First-principles data

Task: estimate the DFT (PBEsol) result for the (100) surface of PdNiGe2 (Pmn21) (7.0 Å film).
Answer: surface energy 1.49 J/m²

Task: estimate the PBE+D3(BJ) result for As substituting for Se in RbLuSe2 (R-3m) (1 in 14) (remark: doubtful: the moment doesn't fit the electron count, so bands are partly filled on this k-mesh).
Answer: net spin magnetisation per cell 0.871 Bohr magnetons and highest spin magnetic moment among all atomic sites 0.417 Bohr magnetons

Task: estimate the WC result for the (110) surface of Mo2Cr (I4/mmm) (8.7 Å film) (remark: doubtful: it includes the strain energy of another functional's geometry).
Answer: surface energy 3.06 J/m²

Q: What does PET-OMat-S (machine-learned potential) give for MgLaTl (P-62m)?
A: The elastic stiffness c44 is 40.06 GPa.